Computed values

crystal	theory	remark	dissociation energy D_0 [eV]
Cl loss from TeCl2⁺ to give TeCl⁺ in the gas phase	ωB97M-V//ωB97X-D3(BJ)	not checked against measurements	2.58